1. NbSn13 in #6: r²SCAN calculated density 7.13 g cm⁻³, energy relative to competing phases 122 meV per atom, energy of cohesion 3.39 eV per atom, electronic DOS g(E_F) 0.47 per eV per atom
2. Cs2NaLaH6 in #225: GGA-PBE calculated density 3.28 g cm⁻³, energy relative to competing phases 131 meV per atom, energy of cohesion 2.24 eV per atom
3. ScTi5Cl12 in P1: r²SCAN+U+rVV10 calculated density 2.88 g cm⁻³, energy relative to competing phases 25 meV per atom
4. NbCoRhAl in #216: r²SCAN calculated density 8.23 g cm⁻³, energy relative to competing phases 38 meV per atom, energy of cohesion 5.66 eV per atom, electronic DOS g(E_F) 0.13 per eV per atom
5. MnGeTe3 in #9: r²SCAN calculated density 5.12 g cm⁻³, energy relative to competing phases 61 meV per atom, energy of cohesion 2.99 eV per atom
6. Hf4Nb2O13 in #2: GGA-PBE calculated density 5.90 g cm⁻³, energy relative to competing phases 174 meV per atom, energy of cohesion 7.22 eV per atom
7. SrCaPb in #189: r²SCAN calculated density 5.17 g cm⁻³, energy relative to competing phases 31 meV per atom, energy of cohesion 2.96 eV per atom
8. Li2Ni3Al2O8 in P1: r²SCAN+U calculated density 4.61 g cm⁻³, energy relative to competing phases 31 meV per atom